Compound; Space group; System; Functional; Result
TaRuN; P4/nmm; -; PET-OMAD-S (machine-learned potential); wavenumber of the lowest-lying optical phonon at the Brillouin zone centre (negative if imaginary) 59.62 cm^-1
ordered Mo0.75W0.25N; P-6m2; +1.6% [11-20] uniaxial strain; AM05; calculated bandgap 0.00 eV